Calculated properties

Al4P2AsSb (R3m, rhombohedral), (11-20) face, film thickness 6.1 Å by revTPSS → computed VBM–CBM gap 0.16 eV
SnPbSSe (R3m, rhombohedral), (11-20) face, film thickness 6.3 Å by LDA → computed VBM–CBM gap 0.29 eV
BiAgPCl (R3m, rhombohedral), free-standing 2D crystal, 1-layer-thick film by HSE06@PBE → computed VBM–CBM gap 1.09 eV
Zn3Mg3SSe5 (Cm, monoclinic), (010) face, film thickness 18.5 Å by HSE06@PBE → computed VBM–CBM gap 2.88 eV
chalcopyrite silver thioaluminate, (110) face, film thickness 9.9 Å by HSE06 → computed VBM–CBM gap 3.14 eV; vs lab value: bulk AgAlS2 (chalcopyrite, I-42d): band gap = 3.13 eV
Be4SeS3 (P-43m, cubic) by LDA → computed VBM–CBM gap 2.37 eV
GeSi2 (P3m1, trigonal) by HSEsol → computed VBM–CBM gap 1.10 eV
LiAg2Cl2Br (P3m1, trigonal) by HSE06 → computed VBM–CBM gap 3.10 eV